Calculated properties

1. Pb5HgSe3Te3 (P3m1, #156): PBEsol0 (remark: doubtful: the step to a band edge, which was taken from another method's bands, may not hold here) calculated band gap 1.1 eV